Compound & Symmetry & Case & Method & Remark & Result & observed \\
\hline
(100) NiFe surface & No. 59 & film 7.5 angstroms in thickness & DFT-PBEsol & - & average nearest-neighbor distance 2.388 Å; z$_{max}$ − z$_{min}$ of the slab's atomic positions 6.131 Å; shortest interatomic contact 2.356 Å & - \\
(11$\bar{2}$0) PdNiBiSb surface & No. 156 & film 8.3 angstroms in thickness & DFT-PBE & - & N(E) within ~0.2 eV of E$_{F}$ 0.633 states/eV per atom & - \\
(010) tantalum pentoxide surface & No. 65 & film 19.7 angstroms in thickness & HSE06@PBE & - & valence band maximum below the vacuum level 6.85 eV & - \\
Ti$_{2}$PbBiO$_{6}$ & No. 146 & - & rVV10 & - & lattice parameter a 5.217 Å; unit-cell edge length c 19.30 Å; density ρ 6.659 g/cm3; average nearest-neighbor distance 2.023 Å; average interlayer distance d 6.432 Å & - \\
palladium monosilicide & No. 198 & tin substitutional on silicon (Sn$_{\mathrm{Si}}$), 1 of 16 replaced & PBEsol+SOC & - & N(E) within ~0.4 eV of E$_{F}$ 0.380 states/eV per atom & - \\
WMoSSe$_{3}$ & No. 8 & 2D form, 1-layer-thick film & DFT (LDA) & - & hole effective mass (harmonic mean over directions) 0.551 m0 & - \\
(010) Ge$_{2}$N$_{2}$O surface & No. 36 & film 11.6 angstroms in thickness & PBE0@PBE & - & theoretical electronic band gap 3.78 eV & - \\
Ba$_{3}$AlAs$_{3}$ & No. 64 & - & HSE03 & - & theoretical maximum bandgap in the neighbourhood of the Fermi energy 1.050 eV; theoretical E$_{gap}$ (HOMO-LUMO) 1.050 eV & - \\
Bi2SSb2Se4Te & Pm, #6 & nanosheet, 2 layers thick & PET-OMat-S+D3(BJ) (machine-learned potential) & - & cleavage energy 0.37 J/m² & - \\
In$_{4}$Se$_{3}$S & No. 8 & 2D form, 1-layer-thick film & HSE06@PBE & - & theoretical direct band gap 2.453 eV & - \\
In2AlP2As & P3m1 & (11-20) surface, 8.3 Å film & PW91 & - & EA 3.83 eV & - \\
LiAlAs2O7 & C2 & neutral O vacancy (next to 1 Al, 1 As and 1 Li), 33-atom cell, from the pure elements & PBE+D3 & doubtful: it includes the strain energy of another functional's geometry & energy of formation 2.07 eV & - \\
TaSSe & P63mc & neutral S vacancy, 24-atom cell & PBE+D3(BJ) & - & mean outward NN displacement Δr around the defect 0.213 Å; maximum atomic displacement in the host lattice 0.402 Å & - \\
(001) C54 titanium disilicide surface & No. 70 & film 4.3 angstroms in thickness & WC & doubtful: it includes the strain energy of another functional's geometry & E$_{surf}$ 2.00 J/m² & - \\
Sb2Se3 & Pnma & - & DFT (LDA) & doubtful: it includes the strain energy of another functional's geometry & formation energy per atom -0.27 eV atom⁻¹ & formation enthalpy -30.5 kcal/mol (298 K, high-temperature calorimetry) \\
(010) monoclinic zirconia surface & - & film 10.4 angstroms in thickness & r2SCAN+rVV10 & - & EA 1.34 eV & ZrO2 (phase not stated): electron affinity 2.5 eV \\
PdBi & P63/mmc & Cd substituting for Bi, 1 in 16 & DFT-PBE & - & N(E) within ~0.4 eV of E$_{F}$ 0.503 states/eV per atom & - \\
Ge$_{2}$SSe & No. 11 & 2D form, 1-layer-thick film & DFT (LDA) & - & EA 3.50 eV & - \\
Pb$_{4}$CdS$_{4}$Se & No. 8 & - & PET-MAD-S 1.6 (machine-learned potential) & - & formation energy per atom -0.69 eV atom⁻¹ & - \\
magnesium oxide & No. 136 & neutral magnesium-site vacancy (V$_{\mathrm{Mg}}$), 32-site supercell & DFT-PBEsol & - & mean outward NN displacement Δr around the defect 0.234 Å; maximum atomic displacement in the host lattice 0.328 Å & - \\
K2MoO6Ru & P4/mmm, #123 & neutral H in an interstitial position, relative to the pure elements, supercell of 30 atoms & DFT-PBE & - & energy of formation -0.09 eV & - \\
(11$\bar{2}$0) YSeH surface & No. 187 & film 3.8 angstroms in thickness & DFT-PBEsol & - & E$_{surf}$ 0.99 J/m² & - \\
cadmium telluride & - & (10$\bar{1}$0)-oriented slab, around 12 Å in thickness & revTPSS & - & theoretical direct band gap 1.473 eV & - \\
SnCSi$_{10}$ & No. 8 & - & PET-MAD-S 1.6 (machine-learned potential) & - & polycrystalline shear modulus in the Voigt-Reuss-Hill approximation 56.72 GPa; E$_{Hill}$ 140.9 GPa; maximum phonon frequency at Γ (simulation cell) 664.1 cm-1; SnSi$_{5}$–CSi$_{5}$ mixing energy (Amm2 endmembers as reference) 8.023 meV/atom & - \\